Calculated properties

Formula	Case	Method	Remark	Intrinsic activation energy (relative to the adsorbed reactant) [eV]	Apparent activation barrier relative to the separated reactants [eV]	Reverse barrier from the adsorbed products [eV]	max_(i<j) (Ej − Ei) along the reaction path, including desorption [eV]
Si(111) terminated with one H per outermost Si atom	etch step (*Si)SiF3 + HF(g) + H2O(g) → *SiH + H2O(g) + SiF4(g) (HF breaking the last Si-Si back bond, with H2O as the proton's relay; once the site has reacted with 2 HF), in-plane supercell area: 1.15 nm2	rev-vdW-DF2//r2SCAN+rVV10	r2SCAN+rVV10 missed its lab check on barriers; a lower path may exist	1.15	0.41	1.76	1.17
amorphous SiO2 (4.1 F nm⁻²)	ligand transfer F* + Hhfac → hfac* + HF, which hands hfac to a top Si atom (originally bonded to 3 O and 1 F), in-plane supercell area: 1.45 nm2	HSE06-D3(BJ)//r2SCAN+rVV10	r2SCAN+rVV10 missed its lab check on barriers; a lower path may exist; one patch of a glass that a learned potential made	1.58	0.98	0.48	1.58